Simulation summary

We ran HSE06 on MgAl$_{2}$Te$_{4}$ (P-42m, tetragonal) and found that its calculated band gap is 2.34 eV.
When Tl2Ba3SrCu2HgO10 (I4mm) is calculated with r2SCAN+U, the mean Bader basin volume (Tl) is 19.1 Å³, the mean Bader basin volume (Ba) is 23.4 Å³, the mean Bader basin volume (Sr) is 16.8 Å³, the mean Bader basin volume (Cu) is 9.7 Å³, the mean Bader basin volume (Hg) is 31.7 Å³ and the mean Bader basin volume (O) is 14.0 Å³.